{"compound": "Pt6CuIn", "space_group": "P4/mmm", "system": "neutral Pt vacancy (next to 4 Cu and 8 Pt), 32-atom cell", "method": "OFR2", "remark": "doubtful: the average over energy may be far from the value at the Fermi level itself, and can even change the other way", "density of states within about 0.4 eV of the Fermi level [states/eV per atom]": 0.837}
{"compound": "ZrTe5", "space_group": "Cmcm, #63", "system": "substitutional bromine on the tellurium site (next to 4 Te and 2 Zr), site fraction 1/30", "method": "r2SCAN+D3(BJ)", "lattice constant a [Å]": 3.984, "lattice constant b [Å]": 14.65, "lattice constant c [Å]": 13.84, "mean distance from the doped site to its 6 nearest neighbours [Å]": 3.215, "change in volume per atom [%]": -0.226}